Computed values

polar Pca2₁ HfO2 with cation-site fractions of 3.12% La and 3.12% Ta, stress-free, one quasi-random Hf30LaTaO64 cell, uniform polarization reversal with the polar and spacer layers swapping roles by PBEsol (remark: not checked against measurements; another path to the same state is lower) -> polarization switching barrier 77.0 meV per formula unit
neutral Na atom interacting with a neutral Pb atom in vacuum, lowest electronic state found, head-on collision, by centre-of-mass energy by scalar-relativistic r²SCAN (remark: not checked against measurements; lacks spin-orbit coupling, which matters here) -> r_min(E = 1 eV) 2.081 Å, r_min(E = 3 eV) 1.901 Å, r_min(E = 10 eV) 1.612 Å, r_min(E = 30 eV) 1.328 Å, r_min(E = 100 eV) 1.043 Å
the gas-phase reaction BiH2(vinyl) → BiH + C2H4 by transition-state theory on PBE0-D3(BJ) (remark: not checked against measurements; the products need a change of spin) -> log10 k∞ (s⁻¹) at 200 °C 1.0, log10 k∞ (s⁻¹) at 300 °C 3.1, log10 k∞ (s⁻¹) at 400 °C 4.7
the reaction C2* → 2 C* on Si/Ti-terminated C54-TiSi2(131) (axes a < b < c) by RPBE//rev-vdW-DF2 (remark: not checked against measurements; the surface itself rearranges) -> energy of reaction with all species adsorbed separately 0.84 eV
splitting of chemisorbed SiCl3I into adsorbed SiCl2I and a chlorine adatom on Si-terminated Mo3Si(110) by harmonic transition-state theory on optB88-vdW//rev-vdW-DF2 (remark: the same calculation in rev-vdW-DF2 missed its lab check on barriers; DFT didn't follow the whole path) -> 300 °C reverse rate constant per site at unit coverages, log10(k/s⁻¹) 0.0, log10 of the reactive sticking coefficient at 300 °C 0.0
gas-phase reaction GaI → Ga + I by a collision-limit estimate on r²SCAN-D4//PBE0-D3(BJ) (remark: not checked against measurements; spin-orbit coupling is treated only roughly) -> log10(k∞,max/s⁻¹) at 200 °C -22.4, log10(k∞,max/s⁻¹) at 300 °C -16.0, log10(k∞,max/s⁻¹) at 400 °C -11.4
a free-standing (101) film of 8 cation layers cut from polar orthorhombic (Pca21) HfO2, polar axis c, with 1 × (O replaced by 2 F) on each face per 36 Å² cell by r²SCAN on r²SCAN+rVV10 geometries (remark: not checked against measurements; includes the effect of the field from its faces' net charge; it may have no barrier to the lower form; only metastable) -> excess energy normalised to surface area, averaged over both sides, taking the crystal and free HF and H2O at 0 K as zero 0.611 J/m^2, total energy referenced to the monoclinic (P21/c) bulk crystal and isolated HF and H2O at T = 0 K 235.2 meV per cation, total-energy change per oxygen atom of the bare film replaced by 2 F, with uptake of HF and release of H2O (exothermic if negative) -3.379 eV
gas-phase reaction Ru(dmpd)2 → Ru(dmpd) + dmpd, dmpd: 2,4-dimethylpentadienyl by ωB97M-V//PBE0-D3(BJ) (remark: not checked against measurements; unsure, as CCSD(T) disagrees) -> molar enthalpy of reaction at 298 K 453.6 kJ/mol
indium gallium zinc oxide (space group P2/m), interstitial nitrogen, Ga and Zn ordered in rows, charge +3, atom: In with 6 O at 2.09 to 2.37 Å and 1 N at 2.33 Å, 2.3 Å from the defect by PBEsol ΔSCF on r²SCAN geometries (remark: such values missed their lab check, which had only other elements) -> indium 3d core-electron binding energy minus its value at the same site in the defect-free lattice 0.92 eV, In 3d core-level binding energy shift relative to the average over In sites in the perfect crystal 0.90 eV
wurtzite cadmium(II) sulfide (space group P6_3mc), interstitial aluminum by G0W0@r²SCAN + r²SCAN+rVV10 relaxation energies (remark: a lower state may be missing; the guest may have taken a host atom's site; an unsure finite-size correction; a charge may not be stable; not converged with the cell's size; not checked against measurements) -> transition level ε(3+/2+) measured from the VBM 1.61 eV
W(CO)5* dissociation into W(CO)4* and CO* on W(110) by optB88-vdW//rev-vdW-DF2 (remark: the same calculation in rev-vdW-DF2 missed its lab check) -> intrinsic activation energy of the surface step, from the adsorbed reactant 0.17 eV
stepped Rh(211) with one Rh atom at a depth of 4.5 Å replaced by S by BEEF-vdW on rescaled rev-vdW-DF2 geometries (remark: the same calculation in rev-vdW-DF2 missed its lab check on pure metals; run without spin, though it may be magnetic) -> formation energy of substitutional S on the Rh site relative to H2S(g) − H2(g) and Rh(s) 1.20 eV
gaseous TeS2⁺, doublet, rearranged, cation of: tellurium disulfide by ωB97X-D3(BJ) -> Hirshfeld charge of the tellurium atom 0.71 e, Hirshfeld (stockholder) charge of each S atom 0.14 e, net Hirshfeld spin population at the Te site 0.80, Hirshfeld spin population ρ_spin of each S 0.10
one Rh atom on free-standing pristine monolayer 1H-MoS2, at the transition state for passing through by r²SCAN+rVV10 -> sheet deformation energy 7.18 eV
CH3O(ads) → CH3(ads) + O(ads) on the Ru(10-11) surface by optB88-vdW//rev-vdW-DF2 (remark: the same calculation in rev-vdW-DF2 missed its lab check) -> intrinsic activation energy of the surface step, from the adsorbed reactant 1.30 eV
ferroelectric lithium metaniobate, lanthanum at the lithium position, in the growth that favours it most, with chemical potentials relative to the elements of -4.72 eV for La and -1.75 eV for Li by r²SCAN with HSE06 band edges (remark: not checked against measurements) -> defect formation energy of the +3 charge state for E_F at the valence band edge -6.78 eV, defect formation energy of the +2 charge state for E_F at the valence band edge -6.05 eV, defect formation energy at mid-gap -1.02 eV
hexagonal La2O3 (space group P-3m1), Al on La's site, charge +1, spin 1/2, about Cs symmetry, nucleus: La with 7 O at 2.35 to 2.74 Å, 2.74 Å from the atom with the most spin, mean of 2 alike by PBEsol on HSE06 geometries (remark: the isotropic part lacks core polarization) -> isotropic part of the ¹³⁹La hyperfine tensor -13.0 MHz, b(¹³⁹La) (A∥ = a_iso + 2b) -0.83 MHz
Si(111) with one Si-H bond per outermost atom, of which 0.9 per nm² are converted to Si-Cl, recoil ejection of SiCl from the surface, kick along the outward normal to the group SiCl as a whole, which has 3 Si-Si bonds to the surface and whose Si lies 2.09 Å below the highest atom, 1.15 nm² cell at 0 K, one trajectory after a recoil of 9.622 eV by r²SCAN molecular dynamics -> SiCl restoring force (t = 126.26 fs) 0.22 eV/Å
the aqueous cleavage of the Ge-O bond of Ge(OH)3-OSiH3 (a cluster model of SiGe's oxide) by OH⁻, 3 further explicit waters, etchant at 1 mol/L, associative path by ωB97M-V/SMD//B3LYP-D4 (remark: this method missed its lab check) -> electronic energy of the pre-reaction complex with respect to the separated reactants -90.7 kJ/mol, electronic energy of TS1 (Ge–O bond formation and H transfer) relative to the separated reactants -60.6 kJ/mol, adduct-intermediate electronic energy measured from the reactants at infinite separation -114.7 kJ/mol, ΔE_elec of the Ge–O bond-breaking transition state TS2 vs. separated reactants -79.5 kJ/mol, ΔE_elec of the product complex vs. separated reactants -96.4 kJ/mol
the gas-phase ion-pair formation e⁻ + InCl2(NEt2) → InCl2⁻ + NEt2⁺ (rearranged) + e⁻ by PBE0-D3(BJ)//ωB97X-D3(BJ) (remark: not checked against measurements) -> 0 K thermochemical limit for the reaction 4.17 eV
amorphous In-Ga-Zn-O (In:Ga:Zn = 1:3:6), O vacancy (charge +1; the missing O was bonded to 1 In, 1 Ga and 2 Zn; nearest metals Ga at 1.9 Å, Zn at 2.0 Å, Zn at 2.3 Å, In at 2.8 Å and Ga at 3.5 Å) by HSE06 on r²SCAN geometries (remark: not checked against measurements; a learned potential made the glass; this form is never the stable one in HSE06) -> standard deviation σ of the entire In, Ga and H hyperfine pattern in ESR 41.5 mT, residual In, Ga and H hyperfine-induced ESR width without the dominant nucleus (SD of the full spectrum about its centre) 8.4 mT, effective fraction of the ~150-atom cell over which the spin is delocalised (participation ratio) 0.051
the reaction SiH2I* → SiHI* + H* on Si-terminated hexagonal MoSi2(10-11) by rev-vdW-DF2 (remark: this method missed its lab check; the surface itself rearranges; no saddle, as the path falls straight to the products) -> top of the proposed energy profile, referenced to the adsorbed reactant 0.04 eV
bare Mo(110) surface, surface Mo atom (bonded to 10 Mo, and to O of the adsorbate; 0.1 Å above the adsorbate-free surface's top heavy atom; one of 2 alike) beside intact adsorbed tricarbonyl(2,3-dimethylbutadiene)ruthenium, coverage 0.89 per nm² by r²SCAN ΔSCF on r²SCAN+rVV10 geometries (remark: its lab check passed, but had no case like this; at best metastable, as a reacted form is lower) -> Mo 3d5/2 XPS peak position on a Fermi-referenced binding-energy scale calibrated with one measured line 227.85 eV, Mo 3d5/2 BE shift from the substrate signal -0.04 eV, initial-state contribution to the Mo 3d5/2 core-level shift relative to the substrate peak 0.10 eV, final-state (screening) contribution to the Mo 3d5/2 binding energy shift from the substrate line -0.14 eV
ZnO:Ti (P6₃mc) with [Ti] = 8.8×10²⁰ cm⁻³ (2.08% of Zn sites), periodic array of neutral dopants, at the undoped r2SCAN lattice, no spin-orbit coupling by TASK on r²SCAN geometries (remark: the same calculation in HSE06 missed its lab check) -> calculated band-gap change ΔE_g for jellium electron doping of the pure host to the same carrier concentration -0.093 eV, increase in the absorption threshold energy on adding the same number of electrons to the undoped host in jellium 1.509 eV, electron effective mass from the plasma frequency (undoped host in jellium, same n) 0.503 m_e, unscreened Drude plasma energy with the dopants replaced by jellium at the same free-electron density 2.20 eV